Within PET-MAD-S 1.6 (machine-learned potential), CaLaMg4As4 [C2/m] is found to have a bulk modulus of 56 GPa. InSc2Hf [P4/mmm, #123] was studied in PBEsol, where its bulk modulus equals 80 GPa. Experiment gives SiC (phase not stated) a bulk modulus of 224 GPa. Within r2SCAN, SiC [Pnnm, #58] is found to have a bulk modulus of 210 GPa. ZnIn2HfO6 [R3, #146] was studied in MACE-MPA-0 (machine-learned potential), where its bulk modulus equals 145 GPa. CaCd5As4 [P-3m1, #164] was studied in PBEsol, where its bulk modulus equals 58 GPa. half-Heusler TiIrAs [F-43m] was studied in PET-OMAD-S (machine-learned potential), where its bulk modulus equals 154 GPa. V2Al3 [C2/m, #12] was studied in PBEsol, where its bulk modulus equals 136 GPa. Within SOGGA, Sr2CaO3 [P-3m1, #164] is found to have a bulk modulus of 100 GPa. In4PAsSb2 [R3m, #160] was studied in PBEsol, where its bulk modulus equals 50 GPa. Within PBEsol, LaCd2HgSi [I4mm] is found to have a bulk modulus of 77 GPa. MgCd2Sc6Zn3 [Cmmm, #65] was studied in PET-MAD-S 1.6 (machine-learned potential), where its bulk modulus equals 68 GPa. Within PET-OMat-S (machine-learned potential), CuAgCdGeS2Te2 [C2, #5] is found to have a bulk modulus of 48 GPa. Within MACE-MPA-0+D3(BJ) (machine-learned potential), La6IrO12 [R-3] is found to have a bulk modulus of 118 GPa. Within PBEsol, CdHg6Se5Te2 [R3m, #160] is found to have a bulk modulus of 48 GPa. Within PBEsol, TaMo4W [Amm2, #38] is found to have a bulk modulus of 276 GPa. LaYCuZn [F-43m, #216] was studied in PET-OMat-S (machine-learned potential), where its bulk modulus equals 56 GPa.